First-principles data

- bond-breaking step HCOOH* → CHOH* + oxygen adatom on rhodium (211) with a preadsorbed CH₂CHCH₂ density of 2.8 nm⁻², 1.07 nm² cell: rev-vdW-DF2 (remark: the barrier may be too high, as the path starts above the reactants' lowest state; the layer rearranges into a higher form than its reference, and a lower one may exist) dTS(O-C), breaking bond 2.01 angstrom, magnitude of the TS imaginary frequency with the slab atoms held fixed 358 1/cm, net atomic Bader charges summed over the adsorbate in the transition state -0.66 e, ZPE(TS) − ZPE(reactant state) -0.05 eV